First-principles data

Within r²SCAN, CSi31 [I-43m, #217] is found to have a density ρ of 2.36 g cm⁻³ and an atomization energy per atom of 4.72 eV atom⁻¹.

Within HSE06+D3, AlGaTe2 [R3m, #160] is found to have a volume of 28.9 Å³/atom.

Within r²SCAN, the (021) face of Re5WZr3 [Cmcm, #63] is found to have a surface formation energy of 3.08 J/m².

Within rev-vdW-DF2, Ge3As2Te6 [P63mc] is found to have a density ρ of 6.21 g cm⁻³ and an energy relative to competing phases of 9 meV per atom. Measurements on Ge3As2Te6 (trigonal, R-3m) find a density of 6.29 g/cm³ (X-ray density).

NaScSnO4 [Pmc21] (elements: metals) was studied in r²SCAN, where its E_form of the lowest-energy stoichiometric antisite pair equals 0.09 eV.

Within r²SCAN+rVV10, GeSiTe3 [P-31m, #162] is found to have a density ρ of 5.54 g cm⁻³, an energy relative to competing phases of 10 meV per atom, an atomization energy per atom of 3.34 eV atom⁻¹ and a density of states at the Fermi level of 0.46 per eV per atom.

Within HSE06 with spin-orbit coupling where it matters, at 300 K, BaGeN2 [Cmce, #64] (carriers: electrons) is found to have an electron density-of-states effective mass (HSE06) of 0.35 mₑ.

HfSn3O8 [P2] was studied in DD-RSH-CAM with spin-orbit coupling, where its calculated DD-RSH-CAM Eg(min. direct) − Eg(fundamental) equals 0.04 eV.